Computed values

At the DFT-r2SCAN level, a neutral Ti vacancy in Ba3ScTi2O9 in P-3m1 (supercell of 30 atoms) shows a D(E) averaged from about 0.4 eV below to about 0.4 eV above EF of 0.111 states/eV per atom, a DOS spin polarization near EF of -41.95 %, a total spin moment ms of the cell of 6 μB and a largest local magnetic moment (spin contribution) of 0.959 μB.
At the PET-OMat-S (machine-learned potential) level, Sc2AsSb in R-3m shows an incompressibility of 73 GPa.